First-principles data

Crystal; Case; Method; Remark; C-13 Fermi-contact coupling constant of the atom with the highest spin density, charge state -3 [MHz]
extra carbon atom in an interstitial position near the SiO2/SiC(1-100) boundary (4H polytype); 0.2 Å into the 4H-SiC from interface 1, bonded to 1 C + 1 O at charge +2, bonded to 1 C + 1 O + 1 Si at charge -4; DFT-HSE06; "one site in one model; its depth differs with its charge; this method missed its lab check"; 347.4